When the gas-phase dissociation GeMe2F → GeMeF + CH3 is calculated with r2SCAN-D4//ωB97X-D3(BJ) (remark: not checked against measurements), the BDE at 0 K is 1.64 eV.